DFT results

Pb$_{3}$BrI$_{5}$ (space group P3m1) by optB88-vdW -> CBM effective mass 0.49 mₑ
La3Si2N3O4 (space group Immm) by PBE -> CBM effective mass 0.48 mₑ
lanthanum yttrium aluminum oxide (LaYAl$_{2}$O$_{6}$) (space group R32) by r²SCAN -> CBM effective mass 1.51 mₑ
cadmium zinc scandium oxide (CdZnSc$_{4}$O$_{8}$) (space group F$\bar{4}$3m) by PBE -> CBM effective mass 0.40 mₑ
niobium oxide (NbO$_{2}$) (space group I4$_{1}$/a), under biaxial strain of -1.5% in the (001) plane by PBEsol (remark: doubtful: the gap is so narrow that the bands may be inverted) -> CBM effective mass 0.36 mₑ
Ga6N5As (space group R32) by r2SCAN+rVV10 -> CBM effective mass 0.13 mₑ
indium gallium oxide (InGaO$_{3}$) (space group C2/m) by PBEsol -> CBM effective mass 0.18 mₑ
rutile SnO$_{2}$ (space group P4$_{2}$/mnm) by LDA -> CBM effective mass 0.18 mₑ; vs observed: electron mass = 0.3 m_e (density-of-states)
cesium platinum carbide (Cs$_{2}$PtC$_{2}$) (space group P$\bar{3}$m1) by GLLB-SC -> CBM effective mass 0.41 mₑ
potassium indium chloride (K$_{3}$InCl$_{6}$) (space group Fm$\bar{3}$m), at 3 GPa by LDA -> CBM effective mass 0.43 mₑ
ferroelectric LiNbO$_{3}$ (space group R3c), -1% uniaxial deformation along [11$\bar{2}$0] by PBEsol (remark: doubtful) -> CBM effective mass 1.23 mₑ
AlB$_{5}$N$_{6}$ (space group P$\bar{6}$2m), -1.5% uniaxial deformation along [1$\bar{1}$00] by r2SCAN+D3(BJ) -> CBM effective mass 0.73 mₑ
B4SbP3 (space group P-43m), +2% biaxial strain in the (110) plane by PBE+D3(BJ) -> CBM effective mass 0.31 mₑ
PbSiCS (space group R3m), at 2 GPa by PBE -> CBM effective mass 0.26 mₑ
ordered AlP$_{0.25}$As$_{0.75}$ (space group Pmm2), ε$_{biax}$ = +3% in the (001) plane, all other strains zero by r2SCAN+D3(BJ) (remark: doubtful) -> CBM effective mass 0.34 mₑ
InAl$_{5}$As$_{2}$Sb$_{4}$ (space group P3m1) by LAK -> CBM effective mass 0.14 mₑ
K$_{2}$SrH$_{2}$Br$_{2}$ (space group P4/mmm) by PBE+D3(BJ) -> CBM effective mass 0.75 mₑ
indium gallium aluminum nitride (In$_{3}$GaAl$_{2}$N$_{6}$) (space group Cm) by r²SCAN -> CBM effective mass 0.16 mₑ
magnesium indium gallium oxide (Mg$_{2}$InGa$_{3}$O$_{8}$) (space group R$\bar{3}$m), under biaxial strain of +0.8% in the (0001) plane by PBEsol -> CBM effective mass 0.27 mₑ
lead zirconium titanium oxide (Pb$_{2}$ZrTiO$_{6}$) (space group Pmm2), ε$_{biax}$ = +1.6% in the (001) plane, all other strains zero by WC (remark: doubtful) -> CBM effective mass 1.02 mₑ
BaSr2P2O8 (space group R-3m) by RPBE -> CBM effective mass 0.43 mₑ
rubidium potassium lanthanum sulfide (RbKLa$_{2}$S$_{4}$) (space group C2/m) by PBE (remark: doubtful) -> CBM effective mass 0.74 mₑ
Sn4SSe7 (space group C2) by TPSS -> CBM effective mass 0.27 mₑ
copper bismuth fluoride (CuBiF$_{4}$) (space group R$\bar{3}$m), at 2.5 GPa by PBE -> CBM effective mass 0.96 mₑ
AlInGa2O6 (space group P-3m1), -0.5% biaxial strain in the (0001) plane by PBEsol+D3 -> CBM effective mass 0.24 mₑ
NiWO4 (space group P2/c) by r²SCAN -> CBM effective mass 0.97 mₑ
KO$_{4}$Cl (space group I4$_{1}$/a) by PBEsol -> CBM effective mass 0.60 mₑ
Mg$_{6}$S$_{4}$TeSe (space group P3), under biaxial strain of -3.6% in the (0001) plane by PBEsol -> CBM effective mass 0.23 mₑ
ordered Si$_{2.5}$Ge$_{0.5}$N$_{4}$ (space group Pm), under biaxial strain of -0.8% in the (100) plane by GFN1-xTB (tight binding) -> CBM effective mass 0.89 mₑ
LiInS2 (space group P3m1) by PBEsol -> CBM effective mass 0.17 mₑ
lithium scandium bismuth oxide (LiScBi$_{2}$O$_{7}$) (space group C2) by r²SCAN -> CBM effective mass 0.51 mₑ
LiCaLaHf3O9 (space group P3m1, no. 156) by PBE -> CBM effective mass 2.04 mₑ